First-principles data

crystal  case  method  remark  result
reaction Ru(cymene)* → Ru(cyclo[C(C(CH3)2)CHCHC(CH3)CHCH])* + H* on Ru(10-11)  cymene: p-cymene  harmonic transition-state theory on rev-vdW-DF2  this method missed its lab check on barriers  log10 of the forward rate coefficient in s⁻¹ at 200 °C 6.0; log10 of the forward rate coefficient in s⁻¹ at 300 °C 7.2; log10 of the forward rate coefficient in s⁻¹ at 400 °C 8.0; lg(k$_{rev}$/s⁻¹) at 300 °C, site-normalised, unit coverages 0.2
the reaction CHNH* → HCN* + H* on Mo(321)  -  harmonic transition-state theory on RPBE//rev-vdW-DF2  -  log10 of the forward rate coefficient in s⁻¹ at 200 °C 1.4; log10 of the forward rate coefficient in s⁻¹ at 300 °C 3.5; log10 of the forward rate coefficient in s⁻¹ at 400 °C 4.9; lg(k$_{rev}$/s⁻¹) at 300 °C, site-normalised, unit coverages -4.6
ring-opening step cyclo[CCHCHCHCH]* -> CHCHCHCHC* on the Rh(111) surface  -  harmonic transition-state theory on RPBE//rev-vdW-DF2  -  log10 of the forward rate coefficient in s⁻¹ at 200 °C 3.9; log10 of the forward rate coefficient in s⁻¹ at 300 °C 5.4; log10 of the forward rate coefficient in s⁻¹ at 400 °C 6.6; lg(k$_{rev}$/s⁻¹) at 300 °C 1.2